formula, symmetry, system, theory, result
GaMo6Ge, "Pm-3, #200", -, vdW-DF2, "near-Fermi-level density of states (DOS, window half-width ≈ 0.4 eV) 0.484 states/eV per atom"
In4AuCuSc6, "I4/mmm, #139", -1.5% biaxial strain parallel to (001), r2SCAN+D3(BJ)-ATM, V/N 20.6 Å³ per atom
Ir2La, "Fd-3m, #227", -, PBEsol, formation energy -0.68 eV/atom
RuPd5GeSi2, Amm2, -, HSE06, V/N 14.4 Å³ per atom